Computed values

According to a calculation of effective masses (r2SCAN on HSE06's structure, without spin-orbit coupling), double perovskite barium indium niobate has a mean hole effective mass m_h* of 2.13 m0, an electron effective mass for density of states calculations of 6.07 m0, a smallest principal value of the conduction-band effective mass tensor of 2.43 m0, an electron effective mass in the heaviest direction of 2.43 m0, an energy separation to the next conduction band at the CBM of 0.61 eV and a hole density-of-states effective mass of 7.11 m0.
At the r2SCAN, averaged at 300 K level, SrCa(TeO3)2 [P2_1/c, monoclinic] shows a mean hole effective mass m_h* of 1.69 m0.
At the r2SCAN, averaged at 300 K level, RbBi2F7 [Cmm2] shows a mean hole effective mass m_h* of 1.81 m0.
At the r2SCAN+rVV10, averaged at 300 K level, Zr2RhIrBi2 [P-4m2, tetragonal] shows a mean hole effective mass m_h* of 0.56 m0.